| Crystal | Symmetry | Case | Functional | Remark | Result |
|---|---|---|---|---|---|
| YSc2Al(110) surface | P4mm, tetragonal | thickness t = 4.7 Å | HSEsol | - | density of states within about 0.2 eV of the Fermi energy 0.894 states/eV per atom |
| Ta3Ni4 | I4/mmm | - | vdW-DF-C09 | - | density of states within about 0.2 eV of the Fermi energy 0.514 states/eV per atom |
| LaRhSi2 | P21/m, monoclinic | - | OFR2 | - | density of states within about 0.2 eV of the Fermi energy 0.654 states/eV per atom |
| Zr3Sn(001) surface | Cmcm, orthorhombic | thickness t = 5.1 Å | GGA-PBEsol | - | density of states within about 0.2 eV of the Fermi energy 1.166 states/eV per atom |
| Fe2Pt3Ni(110) surface | P4/mmm, tetragonal | thickness t = 7.6 Å | HSE | doubtful: the run may have ended in a false, metastable or unconverged electronic or spin state | density of states within about 0.2 eV of the Fermi energy 0.326 states/eV per atom; spin polarisation in the vicinity of the Fermi level -30.66 %; max. atomic spin moment m_s 3.642 μB |
| Cu2P | Fm-3m | (111) surface, 9.4 Å film | BLYP | - | density of states within about 0.2 eV of the Fermi energy 0.541 states/eV per atom |
| ScZnSn(001) surface | Pnma, orthorhombic | thickness t = 12.3 Å | HSE | - | density of states within about 0.2 eV of the Fermi energy 0.391 states/eV per atom |
| Ta4Rh5(100) surface | I4/mmm, tetragonal | thickness t = 4.2 Å | HSE | - | density of states within about 0.2 eV of the Fermi energy 0.332 states/eV per atom |
| TaRh2 | Cmcm | (010) surface, 11.9 Å film | r2SCAN+D3(BJ)-ATM+SOC | - | density of states within about 0.2 eV of the Fermi energy 0.705 states/eV per atom |
| TiRuAgAl(100) surface | I-4m2, tetragonal | thickness t = 7.5 Å | HSE | - | density of states within about 0.2 eV of the Fermi energy 0.386 states/eV per atom |
| Co2ZnGe(110) surface | P4/mmm, tetragonal | thickness t = 8.0 Å | HISS | - | density of states within about 0.2 eV of the Fermi energy 0.300 states/eV per atom |
| Mo4Rh5Zn | P4/mmm | (101) surface, 5.4 Å film | GGA-PBEsol | - | density of states within about 0.2 eV of the Fermi energy 0.965 states/eV per atom |
| PdNi7 | R-3m, rhombohedral | - | GGA-PBEsol | - | density of states within about 0.2 eV of the Fermi energy 1.659 states/eV per atom; spin polarisation in the vicinity of the Fermi level -78.27 %; max. atomic spin moment m_s 0.706 μB |
| KScRu2O6(100) surface | Imm2, orthorhombic | thickness t = 8.4 Å | r²SCAN | - | density of states within about 0.2 eV of the Fermi energy 0.205 states/eV per atom; spin polarisation in the vicinity of the Fermi level -98.55 %; max. atomic spin moment m_s 1.184 μB |
| CoGa2 | I4/mmm, tetragonal | - | WC | - | density of states within about 0.2 eV of the Fermi energy 0.554 states/eV per atom |
| La3In2Ga2(010) surface | C2/m, monoclinic | thickness t = 10.4 Å | HISS | - | density of states within about 0.2 eV of the Fermi energy 0.637 states/eV per atom |
| Pt4Ag(001) surface | C2/m, monoclinic | thickness t = 6.0 Å | r2SCAN+rVV10 | - | density of states within about 0.2 eV of the Fermi energy 1.407 states/eV per atom |
| Rh3In4(0001) surface | R-3m, rhombohedral | thickness t = 21.7 Å | vdW-DF-cx | - | density of states within about 0.2 eV of the Fermi energy 0.495 states/eV per atom |
| Y3Rh2Sn(101) surface | P4/mmm, tetragonal | thickness t = 9.7 Å | GGA-PBEsol | - | density of states within about 0.2 eV of the Fermi energy 0.634 states/eV per atom |
| Zr2SSeTe2 | Pm, monoclinic | sheet, 1-layer | rVV10 | - | density of states within about 0.2 eV of the Fermi energy 0.224 states/eV per atom |
| RhPt4Al5(101) surface | P4/m, tetragonal | thickness t = 8.5 Å | r2SCAN+SOC | - | density of states within about 0.2 eV of the Fermi energy 0.347 states/eV per atom |
| Zr4N | Cmce, orthorhombic | - | r2SCAN+rVV10 | - | density of states within about 0.2 eV of the Fermi energy 0.651 states/eV per atom |
| CaCoGa4(001) surface | Pmma, orthorhombic | thickness t = 13.5 Å | SG4 | - | density of states within about 0.2 eV of the Fermi energy 0.494 states/eV per atom |
| Ti2BN | Cmcm | (001) surface, 9.0 Å film | HISS | - | density of states within about 0.2 eV of the Fermi energy 0.268 states/eV per atom |